{"formula": "Ta2VO6", "sg": "P42/mnm", "xc": "r2SCAN+U", "largest atomic moment [μB]": 2.15, "magnetisation [T]": 0.00, "lead of parallel spins over the best other order [meV per magnetic atom]": -10}
{"formula": "Cs₂PtHg (213̄0)", "sg": "P3̄m1", "xc": "r²SCAN", "work function [eV]": 1.88}
{"formula": "Fe₅GeSi₄", "sg": "P2₁2₁2₁", "case": "double counting: fixed, bands: pbesol, kelvin: 600", "xc": "PBEsol+DMFT at 600 K with a fixed double counting, paramagnetic", "paramagnet's gap by DMFT [eV]": 0.0, "mass enhancement by DMFT": 1.65, "electronic heat capacity coefficient γ by DMFT, per formula unit [mJ/(mol K²)]": 39.9, "paramagnet's largest lasting local moment along one axis by DMFT [μB]": 0.48, "largest instantaneous local moment along one axis by DMFT [μB]": 1.70}
{"formula": "ZnFe₂S₄", "sg": "I4̄2m", "xc": "r²SCAN", "net magnetic moment [μB per atom]": 0.00}